Ce2 In1 Ni4 Si3 (P4̄m2) by SevenNet-l3i5 (machine-learned potential) => C44 34.21 GPa, Voigt-Reuss-Hill Poisson ratio ν_VRH 0.374, vL (polycrystal) 4.896 km/s, S-wave velocity of the polycrystalline material 2.197 km/s, Debye temperature ΘD from the average sound velocity 290.9 K
Be1 Cd6 S7 (R3m) by PET-OMat-S (machine-learned potential) => C44 16.45 GPa, Voigt-Reuss-Hill Poisson ratio ν_VRH 0.398, vL (polycrystal) 4.032 km/s, S-wave velocity of the polycrystalline material 1.658 km/s, Debye temperature ΘD from the average sound velocity 192.4 K
Pd6Si (P4/mmm) by PET-OMat-S (machine-learned potential) => C44 52.48 GPa, Voigt-Reuss-Hill Poisson ratio ν_VRH 0.364, vL (polycrystal) 4.612 km/s, S-wave velocity of the polycrystalline material 2.135 km/s, Debye temperature ΘD from the average sound velocity 287.5 K
C1 Si1 Ta1 W1 (R3m) by MACE-MPA-0 (machine-learned potential) => C44 39.65 GPa, Voigt-Reuss-Hill Poisson ratio ν_VRH 0.350, vL (polycrystal) 4.380 km/s, S-wave velocity of the polycrystalline material 2.105 km/s, Debye temperature ΘD from the average sound velocity 296.9 K
La1 N1 Si2 Zn2 (P4/mmm) by MACE-MPA-0 (machine-learned potential) => C44 42.30 GPa, highest zone-center phonon frequency of the computed cell 491.0 cm-1, Voigt-Reuss-Hill Poisson ratio ν_VRH 0.344, vL (polycrystal) 5.314 km/s, S-wave velocity of the polycrystalline material 2.591 km/s, Debye temperature ΘD from the average sound velocity 341.2 K
Au1 Rh1 Zr1 (I4mm) by MACE-MPA-0 (machine-learned potential) => C44 63.16 GPa, Voigt-Reuss-Hill Poisson ratio ν_VRH 0.332
Br4 K2 Mn1 (I4/mmm), at the lattice parameters of Rb₂MnBr₄ by MACE-MPA-0 (machine-learned potential) => C44 6.39 GPa, Voigt-Reuss-Hill Poisson ratio ν_VRH 0.253, vL (polycrystal) 2.646 km/s, S-wave velocity of the polycrystalline material 1.521 km/s, Debye temperature ΘD from the average sound velocity 151.9 K
Sc8Si (I4/mmm) by MACE-MPA-0 (machine-learned potential) => C44 50.88 GPa, Voigt-Reuss-Hill Poisson ratio ν_VRH 0.276, vL (polycrystal) 5.656 km/s, S-wave velocity of the polycrystalline material 3.147 km/s, Debye temperature ΘD from the average sound velocity 370.2 K
As1 Rh4 Sb3 Zr4 (P4̄3m) by DFT (PBEsol) => C44 70.83 GPa, Voigt-Reuss-Hill Poisson ratio ν_VRH 0.309, vL (polycrystal) 5.365 km/s, S-wave velocity of the polycrystalline material 2.820 km/s, Debye temperature ΘD from the average sound velocity 346.6 K
Ba3Ta2O3S4 (P63) by CHGNet 0.3.0 (machine-learned potential) => C44 12.00 GPa, Voigt-Reuss-Hill Poisson ratio ν_VRH 0.406
Bi1 In4 Se3 (I4/mmm) by PET-MAD-S 1.6 (machine-learned potential) => C44 19.77 GPa, Voigt-Reuss-Hill Poisson ratio ν_VRH 0.311, vL (polycrystal) 3.540 km/s, S-wave velocity of the polycrystalline material 1.853 km/s, Debye temperature ΘD from the average sound velocity 206.4 K
N5 Ti2 V3 (P6̄m2) by SevenNet-l3i5 (machine-learned potential) => C44 70.41 GPa, Voigt-Reuss-Hill Poisson ratio ν_VRH 0.333, vL (polycrystal) 8.437 km/s, S-wave velocity of the polycrystalline material 4.222 km/s, Debye temperature ΘD from the average sound velocity 672.7 K
Ge6 S1 Se1 Te4 (P3̄m1) by MACE-MPA-0 (machine-learned potential) => C44 51.88 GPa, Voigt-Reuss-Hill Poisson ratio ν_VRH 0.251, vL (polycrystal) 4.057 km/s, S-wave velocity of the polycrystalline material 2.340 km/s, Debye temperature ΘD from the average sound velocity 264.2 K
ordered Si₀.₁Ge₀.₉ (I4̄m2) by MACE-MPA-0 (machine-learned potential) => C44 54.54 GPa, Voigt-Reuss-Hill Poisson ratio ν_VRH 0.258, HV (empirical estimate) 6.536 GPa, vL (polycrystal) 5.196 km/s, S-wave velocity of the polycrystalline material 2.966 km/s, Debye temperature ΘD from the average sound velocity 345.0 K
HgCd4SSe4 (R3m) by PET-MAD-S 1.6 (machine-learned potential) => C44 12.97 GPa, Voigt-Reuss-Hill Poisson ratio ν_VRH 0.364, vL (polycrystal) 3.456 km/s, S-wave velocity of the polycrystalline material 1.597 km/s, Debye temperature ΘD from the average sound velocity 175.7 K
C1 Hf4 N4 Nb1 (R3m) by MACE-MPA-0 (machine-learned potential) => C44 162.6 GPa, Voigt-Reuss-Hill Poisson ratio ν_VRH 0.279, vL (polycrystal) 6.122 km/s, S-wave velocity of the polycrystalline material 3.388 km/s, Debye temperature ΘD from the average sound velocity 495.6 K
Cd3 Se3 Te2 Zn2 (R3m) by SevenNet-0 (machine-learned potential) => C44 11.16 GPa, Voigt-Reuss-Hill Poisson ratio ν_VRH 0.358, vL (polycrystal) 3.326 km/s, S-wave velocity of the polycrystalline material 1.564 km/s, Debye temperature ΘD from the average sound velocity 169.3 K
Au2 In1 Sn4 (R3̄m) by DFT (r2SCAN) => C44 15.50 GPa, Voigt-Reuss-Hill Poisson ratio ν_VRH 0.408, vL (polycrystal) 2.975 km/s, S-wave velocity of the polycrystalline material 1.173 km/s, Debye temperature ΘD from the average sound velocity 134.1 K
Al4 Lu1 Nb2 (I4/mmm) by MACE-MPA-0 (machine-learned potential) => C44 58.95 GPa, Voigt-Reuss-Hill Poisson ratio ν_VRH 0.278, vL (polycrystal) 5.844 km/s, S-wave velocity of the polycrystalline material 3.242 km/s, Debye temperature ΘD from the average sound velocity 408.8 K
Ga2 P2 Sr1 (P6₃/mmc) by DFT (PBEsol) => C44 46.66 GPa, Voigt-Reuss-Hill Poisson ratio ν_VRH 0.215, vL (polycrystal) 5.403 km/s, S-wave velocity of the polycrystalline material 3.256 km/s, Debye temperature ΘD from the average sound velocity 383.1 K
Al1 Au2 In1 Ti2 (P4̄m2) by PET-OMat-S (machine-learned potential) => C44 57.67 GPa, Voigt-Reuss-Hill Poisson ratio ν_VRH 0.307, vL (polycrystal) 4.397 km/s, S-wave velocity of the polycrystalline material 2.321 km/s, Debye temperature ΘD from the average sound velocity 284.4 K
Cr4Zn2CAs (P-3m1) by PET-OMat-S (machine-learned potential) => C44 79.62 GPa, Voigt-Reuss-Hill Poisson ratio ν_VRH 0.340, vL (polycrystal) 6.056 km/s, S-wave velocity of the polycrystalline material 2.982 km/s, Debye temperature ΘD from the average sound velocity 431.9 K
Ag2 Cd1 Sn1 Te4 (I4̄2m) by PET-OMat-S (machine-learned potential) => C44 17.67 GPa, Voigt-Reuss-Hill Poisson ratio ν_VRH 0.353, vL (polycrystal) 3.012 km/s, S-wave velocity of the polycrystalline material 1.434 km/s, Debye temperature ΘD from the average sound velocity 146.9 K
F6 Pd1 Sr1 (R3̄) by SevenNet-l3i5 (machine-learned potential) => C44 17.33 GPa, Voigt-Reuss-Hill Poisson ratio ν_VRH 0.308, vL (polycrystal) 2.924 km/s, S-wave velocity of the polycrystalline material 1.540 km/s, Debye temperature ΘD from the average sound velocity 203.3 K